Computed values

Within r²SCAN ΔSCF on r²SCAN+rVV10 geometries, a Si atom (in C4H11O2Si; bonded to 2 O and C, and to O of the surface) of the adsorbed product of the step O-Si(nPr)(OMe)2* + H2O → O-Si(nPr)(OH)(OMe)* + MeOH (earlier: Si(nPr)(OMe)3 binds at O-H and loses OMe as MeOH) on OH-terminated α-cristobalite SiO2(101) bearing 4.9 single Si–OH groups per square nanometer (coverage 0.61 per nm²) (remark: not checked against measurements; the product may have lower forms) is found to have a core-level Si 2p3/2 binding-energy shift (relative to Si bonded to 3 O and C in gaseous Si(nPr)(OMe)3) of 0.65 eV, an initial-state part of the Si 2p3/2 shift (relative to Si bonded to 3 O and C in gaseous Si(nPr)(OMe)3) of 1.20 eV and a final-state (screening) part of the Si 2p3/2 shift (relative to Si bonded to 3 O and C in gaseous Si(nPr)(OMe)3) of -0.55 eV.